First-principles data

Calculations on a neutral Au antisite on the Ga site (Au_Ga) in triclinic Au6Cu3Ga2 [P-1, triclinic] (33-atom host supercell) with HSE06 yield an electronic density of states near the Fermi level (within about 0.4 eV) of 0.230 states/eV per atom.
With HISS, we obtain for the (101) surface of Li2O [P42/mnm] (12.4 Å film) an EA of 0.74 eV.